First-principles data

HfMn3Pd12 (P4/mmm) was studied in r²SCAN, with independent particles, where its thin-film extinction coefficient (k) at λ = 193 nm equals 1.79 and its thin-film refractive index (n) at λ = 193 nm equals 1.06.

Nb3WTe2S6 (Imm2) was studied in DFT (r2SCAN), where its principal plasma energy ratio ħω_p,mid/ħω_p,max equals 0.79, its planar-surface α$_{s}$ equals 66 %, its visible light transmission (VLT) at 10 nm film thickness equals 44 %, its plasmonic FOM (−Re ε/Im ε) at 633 nm equals 0.00, its reflectance R at λ = 633 nm equals 33 % and its reflectance contrast between polarisations at 633 nm equals 10 points.

Ag1 Sr3 Zn1 (P2$_{1}$/m) was studied in DFT (PBEsol), where its crystal density equals 4.30 g/cc, its energy above the convex hull of competing phases equals 16 meV/atom and its N(E$_{F}$) equals 0.67 per eV per atom.

forsterite (magnesium orthosilicate) was studied in DFT (r2SCAN), where its Λ$_{50}$ at 300 K (phonon BTE, r2SCAN) equals 29.7 nm and its four-phonon contribution to the total scattering rate of heat-carrying phonons at 300 K (BTE, r2SCAN) equals 4.1 %.

As1 P3 Sn2 Zn2 (C2) (temperature: 300, mass of: Zn, mass: 9.0) was studied in Boltzmann equation in r²SCAN, with Zn's mass set to 9, where its coherence fraction κ$_{C}$/(κ$_{P}$ + κ$_{C}$) at 300 K from r2SCAN BTE calculations with one element's mass modified equals 0.23 %, its 4-phonon to total scattering rate ratio τ$_{4ph}$⁻¹/τ$_{tot}$⁻¹ for heat-carrying modes with one element's mass rescaled (phonon BTE, r2SCAN, 300 K) equals 6.7 %, its phonon mean free path at 50% cumulative lattice thermal conductivity at 300 K (BTE, r2SCAN, one element's mass changed) equals 352.5 nm, its BTE-calculated LTC along the a axis at 300 K using r2SCAN with one element assigned a different mass equals 23.59 W/(m K), its b-direction κ$_{ph}$ at 300 K from the Peierls–Boltzmann equation at the r²SCAN level, with one element assigned a different atomic mass equals 20.96 W/(m K) and its c-axis lattice thermal conductivity at 300 K from the Boltzmann transport equation in r2SCAN with the atomic mass of one element altered equals 23.03 W/(m K).

the spinel cobalt chromite (310) surface (Fd$\bar{3}$m) was studied in DFT (r2SCAN) (remark: may be polar), where its specific surface energy equals 1.96 J m-2.

YIn3S6 (P21/m) was studied in BSE on r²SCAN, where its X-ray linear dichroism (XLD) at the sulfur K edge equals 0.21 Mb and its Bethe-Salpeter exciton binding energy E$_{b}$ of the first S 1s absorption peak equals 0.1 eV.

Within r²SCANh, LiBi3O6 (P21/c) is found to have a calculated E$_{gap}$ of 2.78 eV.

Ca4 O10 Ti3 (Pbca) was studied in hybrid DFT (HSE06), where its calculated minimum vertical gap between the valence and conduction bands equals 4.10 eV, its crystal density equals 3.90 g/cc and its energy above the convex hull of competing phases equals 17 meV/atom.

the Hf1 Zr1 (11$\bar{2}$1) surface (P$\bar{6}$m2) was studied in DFT (r2SCAN), where its specific surface energy equals 1.97 J m-2.

Within DFT (r2SCAN), Nd2 Ni2 Rh1 (Cmce) is found to have a 300 K resistivity of 8-nm-wide square nanowires from r2SCAN, corrected for spin-orbit interaction where applicable of 46.5 μΩ cm, a Drude transport lifetime τ$_{tr}$ at T = 300 K of 11.3 fs, a phonon-limited resistivity at 77 K from the Ziman formula (r2SCAN, including any spin-orbit correction) of 11.75 μΩ cm, a Drude plasma frequency calculated with r2SCAN of 2.69 eV, a (1/ρ)(dρ/dT) of the phonon-limited resistivity at 300 K in r2SCAN with any SOC correction of 0.348 % per K and a resistivity anisotropy ρ$_{max}$/ρ$_{min}$ (r2SCAN, with any spin-orbit correction) of 4.89.

Within hybrid DFT (HSE06), Ag2 Si1 Te4 Zn1 (I$\bar{4}$) is found to have a magnetic moment per atom of 0.00 μB per atom.

Within DFT (r2SCAN), La2 Mg1 O6 Pd1 (P2$_{1}$/c) is found to have a magnetic moment per atom of 0.00 μB per atom.

Ag1 Cd1 Cu1 Se4 Si1 (I$\bar{4}$) was studied in derived from AMSET without the carriers' screening of phonons (r²SCAN's bands fitted to HSE06's, with spin-orbit coupling), and from the phonons' Boltzmann equation (r²SCAN), where its figure of merit zT at 300 K and optimal hole doping, with κ$_{l}$ from first principles equals 0.169.

In$_{2}$Te$_{3}$ (diindium tritelluride) (Imm2) was studied in r²SCAN+rVV10, where its modulus of rigidity equals 14 GPa and its elastic modulus (E) equals 35 GPa.

Within r²SCAN+U+rVV10, Mg2MnF6 (P42/mnm) (remark: the magnetic order is undecided) is found to have a maximum magnetic moment on an individual atom of 4.24 Bohr magnetons, a magnetic polarization J of 0.56 T and an E(lowest non-FM order) − E(FM) of 0.0 meV per magnetic atom.